DFT results

According to r2SCAN, AsGaIn≡As• near Al2O3 on As-terminated In0.5Ga0.5As(001) (1.3 Å into the In0.5Ga0.5As from interface 1, the upper As-terminated (001) face of In0.5Ga0.5As against Al2O3, total charge 0, reaction: among the atoms of As-H + HCl, a step that breaks As-H and As-H and forms H-H) (remark: one path at one site in one model; not checked against measurements) has an energy of the initial state relative to the neutral passivated site alone and HCl in the gas of -0.85 eV and an energy of the final state relative to the neutral passivated site alone and HCl in the gas of -0.07 eV.